Simulation summary

NaGdSiS4 (P212121, No. 19) by DFT-r2SCAN (remark: the magnetic order is undecided) -> maximum local moment m_max 6.98 μB, spontaneous magnetization 0.00 T, magnetic energy difference ΔE = E_other − EFM (lowest-energy other order) 0.0 meV per magnetic atom